DFT results

Compound; System; Functional; Remark; Base-10 logarithm of the equilibrium fractional coverage of the intact adsorbate at 400 °C, without reactions
amorphous SiO2 with 4.1 OH per nm²; "WF6 adsorbed on a full inhibitor layer of acetic acid (bound by AcOH + OH* → C2H3O2* + H2O; 3.4 per nm²), 1.45 nm² cell, gas at 10 Pa"; transition-state theory on optB88-vdW//r2SCAN+rVV10; "not checked against measurements; one patch of a glass that a learned potential made; the slab has a lower form; with estimated vibrations"; -8.7